First-principles data

Compound; Symmetry; Case; Method; Remark; Result
diamond-cubic Ge; Fd-3m; Bi on Ge's site next to a vacancy of Ge, net spin 2 μB at charge -1 and 1 μB at charge -2; HISS; "the spin is unsure; such values missed their lab check"; "vertical optical emission energy, conduction band to defect, charge -1 before capture 0.35 eV; vertical excitation energy from the defect level to the CBM, initial charge state -2 0.57 eV; vertical luminescence energy for valence-band hole capture, initial defect charge -2 0.49 eV; vertical absorption energy for exciting a valence band electron to the defect at charge -1 0.71 eV"
free-standing ZrO2 slab (parent phase: monoclinic P21/c, orientation: (001), cation layers: 6); -; 1×2 cell, bare; r²SCAN+rVV10; not checked against measurements; "surface stress f_xx (x along the 5.13 Å cell edge, tensile > 0) -0.49 N/m; in-plane surface stress normal to the 5.13 Å lattice vector (positive = tensile) 2.33 N/m; magnitude of the surface shear stress along the 5.13 Å cell edge 0.08 N/m"
OH-terminated amorphous InGaZnO4 (6.9 OH nm⁻²); -; "C atom (in C2H7InNO; bonded to 3 H and N; one of 2 alike) of the adsorbed product of the step O-In(NMe2)2* + H2O → O-In(NMe2)(OH)* + HNMe2 (earlier: In(NMe2)3 monomer binds at O-H and loses NMe2 as HNMe2), coverage 0.86 per nm²"; PBEsol ΔSCF on r²SCAN+rVV10 geometries; "not checked against measurements; one small patch, and a learned potential made the glass; the surface is metastable, as it has a lower form; the product may have lower forms"; core-level C 1s binding-energy shift (relative to C bonded to 3 H and N in gaseous In(NMe2)3) -0.26 eV
monoclinic HfO2; -; carbon–fluorine complex (C_{O}–F_{O}), charge +2, at a 3-fold site of O, C1 symmetry, local vibrational mode: the only one, mainly a stretch of O-C; RPBE at r²SCAN's lattice; its lab check passed, but had no case like this; ν_harm 899 1/cm
the reaction CH3C(O)N* → CH2C(O)N* + H* on Cu(111); -; -; harmonic transition-state theory on optB88-vdW//rev-vdW-DF2; the same calculation in rev-vdW-DF2 missed its lab check on barriers; "lg(k_fwd/s⁻¹) at 200 °C -6.9; lg(k_fwd/s⁻¹) at 300 °C -3.6; lg(k_fwd/s⁻¹) at 400 °C -1.3; base-10 logarithm of the per-site reverse rate constant in s⁻¹ at 300 °C and unit coverages 8.4"
rutile TiO2–GeO2 with (100) superlattice ordering; -; 1 and 1 cation planes in turn, stress-free, space group Cmmm, the ideal rutile cell's axes, single domain at 0 K and fixed strain; r²SCAN+rVV10 with PBEsol's Born charges and ε∞; "this method missed its lab check; undoped rutile TiO2 comes out much too soft"; "smallest principal static dielectric constant ε_s,min 22.4; middle eigenvalue of the static dielectric tensor 35.3; largest principal static dielectric constant 99.8"
polar o-ZrO2 with 6.25% of the cations replaced by Ge; -; stress-free, one quasi-random Zr30Ge2O64 cell, single domain, axis 1 the long one and 3 along the polarization as counted from fluorite; PBEsol; not checked against measurements; "elastic stiffness C44 74 GPa; elastic stiffness C55 62 GPa; elastic stiffness C66 99 GPa"
a-InGaO (In:Ga = 2:1); -; In atom (bonded to 5 O at 2.06 to 2.20 Å), defect-free, quenched sample 2; r²SCAN with semicore states; "such values missed their lab check, which had only other elements; a learned potential made the glass"; ¹¹⁵In NMR quadrupolar coupling parameter C_Q 199 MHz
wurtzite GaN doped with 41.7% Lu on the cation sites; -; stress-free, one quasi-random Ga28Lu20N48 cell; HSE06 on r²SCAN+rVV10 geometries; this method missed its lab check; calculated band gap (counting any defect levels) 3.20 eV
the gas-phase dissociation Ta(NtBu)(OH)2⁻ → Ta(OH)2⁻ + NtBu; -; -; ωB97M-V//ωB97X-D3(BJ); not checked against measurements; dissociation energy at 0 K 6.08 eV
amorphous Si3N4 surface with 4.3 NH2 nm⁻² and 4.3 NH nm⁻²; -; "reaction N-H* + MoOF4 → N-MoOF3* + HF at a full inhibitor layer of acetic acid (bound by AcOH + NH2* → C2H3O2* + NH3; 4.3 per nm²), 1.16 nm² cell"; optB88-vdW//r²SCAN+rVV10; "not checked against measurements; its edge-sharing tetrahedra may be unusually reactive; one patch of a glass that a learned potential made; the slab has a lower form"; "reaction energy before product desorption, relative to the separated reactants -0.71 eV; overall energy change of reaction from isolated reactants to isolated products -0.13 eV"
F-substituted Al3Ti(110) (Al-terminated, one Al → F, site depth 4.0 Å); -; -; RPBE on rescaled rev-vdW-DF2 geometries; the same calculation in rev-vdW-DF2 missed its lab check on pure metals; substitutional formation energy E_f (μ_F from gaseous HF minus 1/2 H2, μ_Al from bulk solid Al) 1.94 eV